Crystal; Space group; Functional; Energy of mixing ΔE_mix (reference states: Pd2Ga2Al and Pd2Ga2Cd, both in space group P-3m1) [meV/atom]
Cd2AlGa6Pd6; R-3, #148; optPBE-vdW; -3.578